Simulation summary

[PBEsol+DMFT] MnAu2Zn [Fm-3m]: maximum long-time d-shell magnetic moment in the paramagnetic phase = 3.729 Bohr magnetons, largest instantaneous d-electron local moment = 3.823 Bohr magnetons
[PBEsol+DMFT] (11-20) Cr3N surface [P6322], 4.6 Å film: maximum long-time d-shell magnetic moment in the paramagnetic phase = 1.829 Bohr magnetons, largest instantaneous d-electron local moment = 2.767 Bohr magnetons
[PBEsol+DMFT] (110) CrMn2Ni surface [Fm-3m], 4.0 Å film: maximum long-time d-shell magnetic moment in the paramagnetic phase = 3.524 Bohr magnetons, largest instantaneous d-electron local moment = 3.698 Bohr magnetons
[PBEsol+DMFT] SrMn2Ge2 [Fmmm]: maximum long-time d-shell magnetic moment in the paramagnetic phase = 3.438 Bohr magnetons, largest instantaneous d-electron local moment = 3.606 Bohr magnetons
[PBEsol+DMFT] H4MnAs3NS6 [R3], O substituting for N, 1 in 4: maximum long-time d-shell magnetic moment in the paramagnetic phase = 4.800 Bohr magnetons, largest instantaneous d-electron local moment = 4.821 Bohr magnetons
[PBEsol+DMFT] Sc6Ru6ZnGa17 [Fm-3m]: maximum long-time d-shell magnetic moment in the paramagnetic phase = 0.062 Bohr magnetons, largest instantaneous d-electron local moment = 1.458 Bohr magnetons
[PBEsol+DMFT] (11-20) Ti3InS6 surface [R-3], 5.8 Å film: maximum long-time d-shell magnetic moment in the paramagnetic phase = 0.462 Bohr magnetons, largest instantaneous d-electron local moment = 1.524 Bohr magnetons, quasiparticle mass enhancement = 1.490
[PBEsol+DMFT] Co6SiGe2 [P-62m], Zn at the Ge position (Zn_Ge), 1 in 6: maximum long-time d-shell magnetic moment in the paramagnetic phase = 0.623 Bohr magnetons, largest instantaneous d-electron local moment = 1.492 Bohr magnetons
[PBEsol+DMFT] CoNi [P-3m1]: maximum long-time d-shell magnetic moment in the paramagnetic phase = 0.770 Bohr magnetons, largest instantaneous d-electron local moment = 1.611 Bohr magnetons, quasiparticle mass enhancement = 2.142
[PBEsol+DMFT] ZnNi2Se4 [I41/amd], neutral Zn monovacancy (V_Zn), 28-atom cell: maximum long-time d-shell magnetic moment in the paramagnetic phase = 0.246 Bohr magnetons, largest instantaneous d-electron local moment = 1.119 Bohr magnetons
[PBEsol+DMFT] rock-salt MnN [Fm-3m], Nb substituting for Mn, 1 in 16 (remark: not the ground state): maximum long-time d-shell magnetic moment in the paramagnetic phase = 3.788 Bohr magnetons, largest instantaneous d-electron local moment = 3.961 Bohr magnetons
[PBEsol+DMFT] (110) NiBiO4 surface [I41md], 9.5 Å film: maximum long-time d-shell magnetic moment in the paramagnetic phase = 0.931 Bohr magnetons, largest instantaneous d-electron local moment = 1.394 Bohr magnetons
[PBEsol+DMFT] molybdenum(III) oxide, slab model of the (10-11) surface, about 10 Å thick, with S for the outermost O: maximum long-time d-shell magnetic moment in the paramagnetic phase = 0.217 Bohr magnetons, largest instantaneous d-electron local moment = 1.727 Bohr magnetons, quasiparticle mass enhancement = 1.230
[PBEsol+DMFT] FeCoSb4 [P2/m]: maximum long-time d-shell magnetic moment in the paramagnetic phase = 0.574 Bohr magnetons, largest instantaneous d-electron local moment = 1.723 Bohr magnetons
[PBEsol+DMFT] HfMn6Sn6 [P6/mmm]: maximum long-time d-shell magnetic moment in the paramagnetic phase = 2.324 Bohr magnetons, largest instantaneous d-electron local moment = 2.852 Bohr magnetons
[PBEsol+DMFT] tausonite (strontium titanate), Pd at the Ti position (Pd_Ti), 1 in 8: maximum long-time d-shell magnetic moment in the paramagnetic phase = 0.027 Bohr magnetons, largest instantaneous d-electron local moment = 1.102 Bohr magnetons
[PBEsol+DMFT] Zr6CuGaGe [P-6]: maximum long-time d-shell magnetic moment in the paramagnetic phase = 0.006 Bohr magnetons, largest instantaneous d-electron local moment = 0.521 Bohr magnetons, quasiparticle mass enhancement = 1.000
[PBEsol+DMFT] Li2TlMnBr6 [P-1]: maximum long-time d-shell magnetic moment in the paramagnetic phase = 4.202 Bohr magnetons, largest instantaneous d-electron local moment = 4.287 Bohr magnetons
[PBEsol+DMFT] La3NiIr2Zn3 [P-62m]: maximum long-time d-shell magnetic moment in the paramagnetic phase = 0.032 Bohr magnetons, largest instantaneous d-electron local moment = 0.914 Bohr magnetons, quasiparticle mass enhancement = 1.035
[PBEsol+DMFT] (110) RhPd5 surface [P4/mmm], 5.8 Å film: maximum long-time d-shell magnetic moment in the paramagnetic phase = 0.469 Bohr magnetons, largest instantaneous d-electron local moment = 1.371 Bohr magnetons, quasiparticle mass enhancement = 1.370
[PBEsol+DMFT] V3Ir4Al8 [Pm-3m], neutral vanadium monovacancy (v_V), 30-atom cell: maximum long-time d-shell magnetic moment in the paramagnetic phase = 2.507 Bohr magnetons, largest instantaneous d-electron local moment = 2.902 Bohr magnetons
[PBEsol+DMFT] (110) ZrRuFeSn surface [F-43m], 4.4 Å film: maximum long-time d-shell magnetic moment in the paramagnetic phase = 1.605 Bohr magnetons, largest instantaneous d-electron local moment = 2.219 Bohr magnetons, quasiparticle mass enhancement = 2.746
[PBEsol+DMFT] CaYNi2As2 [P-3m1], Na substituting for Ca, 1 in 4: maximum long-time d-shell magnetic moment in the paramagnetic phase = 0.089 Bohr magnetons, largest instantaneous d-electron local moment = 0.959 Bohr magnetons
[PBEsol+DMFT] Ta2CrCo [P4/mmm]: maximum long-time d-shell magnetic moment in the paramagnetic phase = 0.389 Bohr magnetons, largest instantaneous d-electron local moment = 1.777 Bohr magnetons, quasiparticle mass enhancement = 1.359
[PBEsol+DMFT] PtNi2Ag3O6 [C2/m], neutral O monovacancy (V_O) (site 1 of 2), 36-atom cell: maximum long-time d-shell magnetic moment in the paramagnetic phase = 1.828 Bohr magnetons, largest instantaneous d-electron local moment = 1.876 Bohr magnetons
[PBEsol+DMFT] (001) KNaRu2O6 surface [C2/c], 6.8 Å film (remark: not the ground state): maximum long-time d-shell magnetic moment in the paramagnetic phase = 0.600 Bohr magnetons, largest instantaneous d-electron local moment = 1.580 Bohr magnetons
[PBEsol+DMFT] Ti7FeIn4N4 [P-3m1], middle pair: maximum long-time d-shell magnetic moment in the paramagnetic phase = 1.784 Bohr magnetons, largest instantaneous d-electron local moment = 2.330 Bohr magnetons
[PBEsol+DMFT] CoNi6Ge [P-6m2], middle pair: maximum long-time d-shell magnetic moment in the paramagnetic phase = 1.225 Bohr magnetons, largest instantaneous d-electron local moment = 1.736 Bohr magnetons
[PBEsol+DMFT] Co2AlGe2 [P-3m1]: maximum long-time d-shell magnetic moment in the paramagnetic phase = 0.045 Bohr magnetons, largest instantaneous d-electron local moment = 1.318 Bohr magnetons, quasiparticle mass enhancement = 1.242
[PBEsol+DMFT] titanium aluminide [I41/amd], neutral Al monovacancy (V_Al), 36-atom cell: maximum long-time d-shell magnetic moment in the paramagnetic phase = 0.220 Bohr magnetons, largest instantaneous d-electron local moment = 1.678 Bohr magnetons
[PBEsol+DMFT] thortveitite-type cobalt pyrophosphate: maximum long-time d-shell magnetic moment in the paramagnetic phase = 2.920 Bohr magnetons, largest instantaneous d-electron local moment = 2.934 Bohr magnetons
[PBEsol+DMFT] WIr2Co [Ama2]: maximum long-time d-shell magnetic moment in the paramagnetic phase = 0.299 Bohr magnetons, largest instantaneous d-electron local moment = 1.490 Bohr magnetons, quasiparticle mass enhancement = 1.305